With r2SCAN on HSE06 geometries, we obtain for Vac$_{\mathrm{Zn}}$ in monoclinic InGaZnO$_4$ (IGZO) (space group #10) (Ga and Zn ordered in rows, charge +1, spin 1/2, about C1 symmetry, nucleus: In with 6 O at 2.15 to 2.25 Å, 3.97 Å from the atom with the most spin) (remark: the state is in doubt; the isotropic part lacks core polarization) an A$_{iso}$(¹¹⁵In) of -5.92 MHz and a ¹¹⁵In dipolar hyperfine coupling T (A∥ = A$_{iso}$ + 2T) of 0.28 MHz. With DD-PBE0 on HSE06 geometries, we obtain for O$_{\mathrm{i}}$ in c-indium oxide (charge +1, spin 1/2, about C1 symmetry, nucleus: In with 6 O at 2.13 to 2.25 Å, 4.85 Å from the atom with the most spin) (remark: the isotropic part lacks core polarization) an A$_{iso}$(¹¹⁵In) of -4.03 MHz and a ¹¹⁵In dipolar hyperfine coupling T (A∥ = A$_{iso}$ + 2T) of 0.55 MHz.